Calculated properties

When Ba11Sb10 (Immm) is calculated with r2SCAN+rVV10, the stiffness matrix element C44 is 19.4 GPa, the stiffness matrix element C55 is 16.0 GPa and the stiffness matrix element C66 is 21.4 GPa.
We ran r2SCAN+rVV10 on La3MgAlTe7 (lanthanum magnesium aluminum telluride) (P6_3, No. 173) and found that its stiffness matrix element C11 is 68.9 GPa, its stiffness matrix element C12 is 21.2 GPa, its stiffness matrix element C13 is 34.3 GPa, its stiffness matrix element C33 is 45.2 GPa and its stiffness matrix element C44 is 24.4 GPa.
We ran r²SCAN on the Ca-In-Ga compound Ca6InGa (I4/mmm, No. 139) and found that its stiffness matrix element C11 is 44.7 GPa, its stiffness matrix element C12 is 11.0 GPa, its stiffness matrix element C13 is 19.0 GPa, its stiffness matrix element C33 is 33.6 GPa, its stiffness matrix element C44 is 22.2 GPa and its stiffness matrix element C66 is 19.0 GPa.
When Zr4PTe5 (C2/m) is calculated with r2SCAN+rVV10, the stiffness matrix element C44 is 42.8 GPa, the stiffness matrix element C55 is 32.6 GPa, the stiffness matrix element C66 is 35.4 GPa, the stiffness matrix element C15 is 6.8 GPa, the stiffness matrix element C25 is -7.2 GPa and the stiffness matrix element C35 is -8.0 GPa.
When RhPtGe2 (rhodium platinum germanide) (Pmn2_1, No. 31) is calculated with r²SCAN, the stiffness matrix element C11 is 239 GPa, the stiffness matrix element C12 is 129 GPa, the stiffness matrix element C13 is 123 GPa, the stiffness matrix element C22 is 328 GPa, the stiffness matrix element C23 is 122 GPa and the stiffness matrix element C33 is 246 GPa.
We ran r²SCAN on Ca3SbN (Pm-3m, No. 221) and found that its stiffness matrix element C11 is 134 GPa, its stiffness matrix element C12 is 26.9 GPa and its stiffness matrix element C44 is 54.3 GPa.
We ran r²SCAN on Al2Ge2O7 (C2/m, No. 12) and found that its stiffness matrix element C11 is 308 GPa, its stiffness matrix element C12 is 163 GPa, its stiffness matrix element C13 is 132 GPa, its stiffness matrix element C22 is 250 GPa, its stiffness matrix element C23 is 113 GPa and its stiffness matrix element C33 is 313 GPa.
We ran r2SCAN+rVV10 on C7H5Cl2NO (Cc, No. 9) and found that its stiffness matrix element C46 is 4.1 GPa.
When Ca4YO(BO3)3 (Cm, No. 8) is calculated with r²SCAN, the stiffness matrix element C44 is 28.5 GPa, the stiffness matrix element C55 is 46.9 GPa, the stiffness matrix element C66 is 55.8 GPa, the stiffness matrix element C15 is 5.0 GPa, the stiffness matrix element C25 is 0.6 GPa and the stiffness matrix element C35 is 4.3 GPa.
When Sc3Te2Se2 (C2/m, No. 12) is calculated with r2SCAN+rVV10, the stiffness matrix element C11 is 106 GPa, the stiffness matrix element C12 is 37.8 GPa, the stiffness matrix element C13 is 31.4 GPa, the stiffness matrix element C22 is 118 GPa, the stiffness matrix element C23 is 17.9 GPa and the stiffness matrix element C33 is 114 GPa.
We ran r2SCAN+U on BaNiCo2F8 (P-1) and found that its stiffness matrix element C44 is 24.9 GPa, its stiffness matrix element C55 is 29.2 GPa, its stiffness matrix element C66 is 44.9 GPa, its stiffness matrix element C14 is 6.8 GPa, its stiffness matrix element C15 is -13.1 GPa and its stiffness matrix element C16 is 10.0 GPa.
When Sc4Os7Ge6 (scandium osmium germanide) (Im-3m, No. 229) is calculated with r²SCAN, the stiffness matrix element C11 is 345 GPa, the stiffness matrix element C12 is 127 GPa and the stiffness matrix element C44 is 80.7 GPa.